Q: What does r2SCAN+D3(BJ) give for a free-standing 2D crystal of Hf2ZrNbS8 [No. 6] (layer count 1)?
A: The theoretical energy gap is 0.0 eV.

Task: estimate the PBEsol result for a thin (100)-oriented layer of AgCu7 (approx. thickness 7 Å, Rh instead of the outermost Ag).
Answer: near-Fermi-level density of states (DOS, window half-width ≈ 0.2 eV) 0.383 states/eV per atom

Q: What does PBEsol give for the (100) surface of HfGeO4 [P4/nbm] (12.7 Å film)?
A: The ionization potential is 7.5 eV.

Q: What does r2SCAN+D3(BJ) give for the neutral Te_S defect (site 2 of 7) in W3VS7Te [No. 156] (supercell size: 36 atoms)?
A: The max. displacement of host atoms is 0.201 Å.